Simulation summary

r2SCAN meta-GGA predicts that Li2MgRhO4 (space group P2/m) has an absorption of a small sphere in water (400 to 700 nm) of 7.8 μm²/μm³ and an absorption of a small sphere in water (700 to 1350 nm) of 2.5 μm²/μm³.
r2SCAN+rVV10 gives AuTl<sub>2</sub>KO<sub>2</sub> (space group Pnnm, no. 58) an energy above hull of 96 meV/atom, a cohesive energy of 3.30 eV/atom, a density of 8.41 g/cm³ and a formation energy with spin-orbit coupling of -0.735 eV/atom.
r2SCAN meta-GGA predicts that BiGaHfO5 (space group C2/c) has a mean Bader charge (Bi) of 2.02 e, a mean Bader charge (Ga) of 1.93 e, a mean Bader charge (Hf) of 2.73 e and a mean Bader charge (O) of -1.34 e.
r2SCAN meta-GGA gives Al<sub>8</sub>Pd<sub>6</sub>Mg (space group R-3, no. 148) a mean Bader charge (Mg) of 1.59 e, a mean Bader charge (Pd) of -2.53 e and a mean Bader charge (Al) of 1.70 e.